{"formula": "ordered In0.75Al1.25O3", "sg": "Ia-3d", "case": "(110) surface", "xc": "r²SCAN", "surface energy [J/m2]": 2.07}
{"formula": "chalcopyrite magnesium silicon arsenide", "sg": "I-42d", "xc": "the study of doping limits (r²SCAN, against HSE06's band edges)", "n-type doping limit below the conduction-band bottom [eV]": 0.07, "p-type doping limit above the valence-band top [eV]": 0.02}
{"formula": "LiAg7Al8O16", "sg": "P-6m2", "xc": "HSE", "formation energy [eV/atom]": -2.09}
{"formula": "V2O3(OH)2", "sg": "C2/m", "xc": "r²SCAN+U+rVV10", "formation energy [eV/atom]": -1.97}